| compound | system | method | remark | result |
|---|---|---|---|---|
| methyl-functionalized amorphous SiO2 (model of SiOCH) with 2.8 Si-CH3/nm² and 1.4 OH/nm² | bis(cyclopentadienyl)cobalt adsorbed, cell footprint 1.45 nm² | transition-state theory on r2SCAN+rVV10 | not checked against measurements; one patch of a glass that a learned potential made; the slab may have a lower form | Arrhenius activation energy of molecular desorption at 250 °C 0.57 eV; log10 of the pre-exponential for desorption of the adsorbed molecule without reaction, in s⁻¹, at 250 °C 17.1; log10(k_des/s⁻¹) for molecular desorption at 150 °C 10.3; log10(k_des/s⁻¹) for molecular desorption at 250 °C 11.6; log10(k_des/s⁻¹) for molecular desorption at 350 °C 12.5; log10(k_des/s⁻¹) for molecular desorption at 450 °C 13.1 |
| bare W(110) | HfCl4 adsorbed on a full inhibitor layer of tris(dimethylamino)(methyl)silane (bound by SiMe(NMe2)3 → SiC5H15N2* + C2H6N*; 1.3 per nm²), less one molecule per cell,, 1.48 nm² cell | transition-state theory on r2SCAN+rVV10 | not checked against measurements; with estimated vibrations | Arrhenius activation energy of molecular desorption at 250 °C 3.19 eV; log10 of the pre-exponential for desorption of the adsorbed molecule without reaction, in s⁻¹, at 250 °C 18.3; log10(k_des/s⁻¹) for molecular desorption at 150 °C -19.6; log10(k_des/s⁻¹) for molecular desorption at 250 °C -12.4; log10(k_des/s⁻¹) for molecular desorption at 350 °C -7.5 |
| amorphous Si3N4 with surface densities of 4.3 NH2 and 4.3 NH per nm² | tetrakis(ethylmethylamido)hafnium adsorbed on a full inhibitor layer of butanal (bound by butanal → C4H8O*; 0.9 per nm²), cell footprint 1.16 nm² | transition-state theory on rev-vdW-DF2//r2SCAN+rVV10 | not checked against measurements; crowded by its periodic images; one patch of a glass that a learned potential made; the slab has a lower form; with estimated vibrations | Arrhenius activation energy of molecular desorption at 250 °C 1.07 eV; log10(k_des/s⁻¹) for molecular desorption at 150 °C 7.7; log10(k_des/s⁻¹) for molecular desorption at 250 °C 10.1; log10(k_des/s⁻¹) for molecular desorption at 350 °C 11.8 |